Calculated properties

Ru(0001) (clean surface), surface Ru atom (bonded to 9 Ru, and to C of the adsorbate; level with the adsorbate-free surface's top heavy atom) beside intact adsorbed CF3COOH, adsorbate coverage of 0.99 per nm² | RPBE ΔSCF on r2SCAN+rVV10 geometries (remark: its lab check passed, but had no case like this) | binding energy E_b of the ruthenium 3d5/2 level with respect to the Fermi energy after calibration to one experimental line 279.67 eV | Ru 3d5/2 BE shift from the substrate signal -0.33 eV
bare RuAl(110), surface Ru atom (bonded to H, 6 Al and 4 Ru; 0.1 Å above the adsorbate-free surface's top heavy atom) beside reacted AlHMe2 (split into C2H6Al (on Ru) and H (on Ru)), coverage 1.00 per nm² | PBEsol ΔSCF on r2SCAN+rVV10 geometries (remark: its lab check passed, but had no case like this; its calibration, in a metal, may not carry over; other products may be lower) | binding energy E_b of the ruthenium 3d5/2 level with respect to the Fermi energy after calibration to one experimental line 278.62 eV